Calculated properties

SrCa2Al (P4/mmm) / HSE12s / lowest optical phonon frequency at Γ (imaginary shown as negative) 64.68 cm⁻¹
V2TaNbC4 (Pmm2) / MACE-MPA-0 (machine-learned potential) / mean atomic volume 10.2 Å^3/atom
Hf3ZrTi2N6 (P-6m2) / PBEsol+DMFT / theoretical energy gap 0.00 eV
Hf2ZrTi3N6 (C2/m), +0.8% uniaxial strain along [100] / GGA-PBEsol / lowest optical phonon frequency at Γ (imaginary shown as negative) 96.47 cm⁻¹
SrSn2Te3 (P-3m1) / rev-vdW-DF2 / lowest optical phonon frequency at Γ (imaginary shown as negative) 29.56 cm⁻¹
K4GaBr5 (I4) / PET-MAD-S 1.6 (machine-learned potential) / single-crystal elastic constant C44 4.59 GPa / Poisson's ratio νH in the Hill approximation 0.271 / aggregate compressional wave velocity VP 2.923 km s⁻¹ / shear sound speed (polycrystalline) 1.639 km s⁻¹ / θD^el 165.0 K
Ta5W (Cmmm) / HSE / DOS near EF (about ±0.2 eV) 0.902 states/eV per atom
Mo2N (P-31m) / GGA-PBEsol / E_form -0.42 eV atom⁻¹; vs experiment: Mo2N (phase not stated): formation enthalpy = -19.5 kcal/mol, or -0.282 eV/atom (298.15 K, combustion calorimetry)
Zr6PtAg (Pm-3) / GGA-PBEsol / mean atomic volume 20.0 Å^3/atom
CdHg2Zn3S6 (Pmm2) / PET-OMat-S+D3(BJ) (machine-learned potential) / E_form -0.60 eV atom⁻¹
MgIr2Ga (P4/mmm), -0.75% biaxial strain in the (100) plane / PET-OMAD-S (machine-learned potential) / strain energy 1.836 meV atom⁻¹ / average in-plane stress (tensile positive) -2.849 GPa
ZnGaAlS2O2 (C2) / HSE / Γ-point frequency of the computational cell's topmost phonon branch 708.6 cm⁻¹ / mixing energy relative to ZnGaAlS4 and ZnGaAlO4 in the I-4 structure 75.91 meV atom⁻¹
Mg2PbS3 (P-3m1) / MACE-MPA-0+D3(BJ) (machine-learned potential) / mean atomic volume 20.0 Å^3/atom
RbKBr2 (Fm-3m) / revPBE0 / lowest optical phonon frequency at Γ (imaginary shown as negative) 59.09 cm⁻¹
Mg3HgO4 (Pmm2) / MACE-MPA-0 (machine-learned potential) / E_form -2.06 eV atom⁻¹
LiF, -1.6% biaxial strain in the (110) plane / r²SCAN / strain energy 3.163 meV atom⁻¹ / average in-plane stress (tensile positive) -3.137 GPa